formula & space group & case & theory & yellowness b* & chroma C* & share of sunlight that a flat surface absorbs [%] & transmittance of daylight through a film 10 nm thick [%] & width of the hyperbolic range of photon energy [eV] & contrast of the reflectance between polarisations at 633 nm [points] \\
\hline
Sn3Ni12Te2 & I4mm & wavelength: 633, thickness: 10 & r²SCAN & 15 & 15 & 36 & 31 & 0.00 & 1 \\